Simulation summary

- Pt(C$_2$H$_8$N$_2$)(OH)(H$_2$O)⁺ (aq), square planar, singlet, ligand bound by 2 amine N; ligand, in any protonation state: ethylenediamine: ωB97M-V/SMD//B3LYP-D4 with no outer waters Pt IAO atomic charge 0.79 e, intrinsic atomic orbital charge on the ethylenediamine ligand 0.66 e, aqua ligand charge (IAO) 0.19 e, hydroxo ligand charge q(OH) from IAO population analysis -0.64 e, most positive IAO partial charge among the hydrogen atoms 0.448 e
- aqueous [Pt(C$_3$H$_4$N$_2$)$_2$(H$_2$O)$_2$]²⁺ ion, square planar, singlet, ligand bound by 2 ring N, protonated at ring N ×2; ligand, in any protonation state: pyrazole: ωB97M-V/SMD//B3LYP-D4 with no outer waters Pt IAO atomic charge 0.88 e, mean intrinsic atomic orbital charge per pyrazole ligand 0.34 e, average net charge per water ligand from IAO population analysis 0.22 e, most positive IAO partial charge among the hydrogen atoms 0.456 e